First-principles data

The metal atom (of those within 4 Å) whose 1s level changes most at interstitial H (charge +1) in amorphous InGaZnO4 was studied in DFT-r2SCAN (remark: such values missed their lab check; a learned potential made the glass; some sites include a lasting rearrangement of the glass), where its absolute ⁷¹Ga C_Q (mean of 26 sites where that metal is Ga) equals 17.2 MHz, its minimum absolute ⁷¹Ga quadrupolar coupling constant C_Q among 26 sites where that atom is Ga equals 9.2 MHz, its maximum magnitude of C_Q(⁷¹Ga) over 26 such Ga sites equals 30.4 MHz, its 1σ width of the distribution of ⁷¹Ga quadrupolar coupling magnitudes C_Q over 26 sites where that atom is gallium equals 5.2 MHz and its mean magnitude of the ⁷¹Ga quadrupole coupling constant C_Q over the 18 sites bonded to 4 O equals 17.3 MHz.